First-principles data

KOsF6 [R-3] by SevenNet-0 (machine-learned potential) => lowest zone-center optical phonon frequency (negative if imaginary) 62.75 cm-1
Ca8N2Sb2TeSe [Amm2] by DFT-HSE06 => lowest zone-center optical phonon frequency (negative if imaginary) 51.40 cm-1
In3Au4Sn [Im-3m, #229] by DFT-PBEsol => lowest zone-center optical phonon frequency (negative if imaginary) -31.35 cm-1
Ca4As2HBr [R-3m], on the lattice of Sr4As2HBr by DFT-PBEsol => lowest zone-center optical phonon frequency (negative if imaginary) -260.0 cm-1, direction-averaged optical dielectric constant 6.253, mean long-wavelength refractive index 2.501, optical birefringence (extraordinary minus ordinary) -0.153
Ga2Al3P2Sb3 [R3m, #160] by PET-OMAD-S (machine-learned potential) => lowest zone-center optical phonon frequency (negative if imaginary) 34.60 cm-1
Mn2F3I [Cm, #8] by r2SCAN+D3(BJ) (remark: not the ground state) => lowest zone-center optical phonon frequency (negative if imaginary) -43.80 cm-1
NiGa2O4 [P-3m1, #164] by r2SCAN+rVV10 => lowest zone-center optical phonon frequency (negative if imaginary) 79.62 cm-1
Ba2Pb2As2O [I4/mmm], on the lattice of Ba2Ca2As2O by MACE-MPA-0 (machine-learned potential) => lowest zone-center optical phonon frequency (negative if imaginary) 26.92 cm-1
In3GaAsPSb2 [Cm, #8] by DFT-r2SCAN => lowest zone-center optical phonon frequency (negative if imaginary) 38.82 cm-1
TiNbC2 [Pmm2, #25], keeping the WNbC2 lattice by DFT-r2SCAN => lowest zone-center optical phonon frequency (negative if imaginary) -64.37 cm-1
Ag2Ga2STe3 [C2] by HISS+SOC => lowest zone-center optical phonon frequency (negative if imaginary) 35.96 cm-1
ordered Sr0.5Ca0.5Te3 [P-4, #81] by PET-OMat-S (machine-learned potential) => lowest zone-center optical phonon frequency (negative if imaginary) 18.22 cm-1
Cd2Zn3S3Te2 [R3m] by DFT-PBEsol => lowest zone-center optical phonon frequency (negative if imaginary) 24.39 cm-1
Cd2Zn3SSe4 [R3m, #160], under biaxial strain of -4.5% in the (11-20) plane by DFT-HSE06 => lowest zone-center optical phonon frequency (negative if imaginary) 26.09 cm-1
CuPtB2 [I-4m2], at 4.5 GPa by PET-MAD-S 1.6 (machine-learned potential) => lowest zone-center optical phonon frequency (negative if imaginary) 133.6 cm-1
Cs2KSc3Te6 [C2/m, #12] by PET-MAD-S 1.6 (machine-learned potential) => lowest zone-center optical phonon frequency (negative if imaginary) 54.74 cm-1
Mg3Zn5S5Se3 [P3m1, #156] by DFT-r2SCAN => lowest zone-center optical phonon frequency (negative if imaginary) 29.11 cm-1, direction-averaged optical dielectric constant 5.074, mean long-wavelength refractive index 2.252, optical birefringence (extraordinary minus ordinary) -0.053
TaNb2N3 [P4/mmm, #123] by WC => lowest zone-center optical phonon frequency (negative if imaginary) 138.6 cm-1
ScZrRuFe [F-43m, #216], under biaxial strain of -0.75% in the (001) plane by DFT-PBEsol => lowest zone-center optical phonon frequency (negative if imaginary) 182.2 cm-1
Cd3ZnSeTe3 [R3m, #160] by DFT-HSE06 => lowest zone-center optical phonon frequency (negative if imaginary) 26.43 cm-1
Sn3Pt2S8Se2 [P3m1, #156], uniaxially strained by -1% along [11-20] by rVV10 => lowest zone-center optical phonon frequency (negative if imaginary) 14.99 cm-1
SrMgO2 [P4/nmm], on the lattice of BaMgO2 by AM05 => lowest zone-center optical phonon frequency (negative if imaginary) 23.07 cm-1, direction-averaged optical dielectric constant 3.668, mean long-wavelength refractive index 1.915, optical birefringence (extraordinary minus ordinary) 0.065
HfZrRu2Bi2 [P-4m2, #115], keeping the HfZrRu2Sb2 lattice by DFT-r2SCAN => lowest zone-center optical phonon frequency (negative if imaginary) 77.63 cm-1
Be3CdTe4 [P-43m, #215], keeping the Be3ZnTe4 lattice by PET-OMAD-S (machine-learned potential) => lowest zone-center optical phonon frequency (negative if imaginary) 55.96 cm-1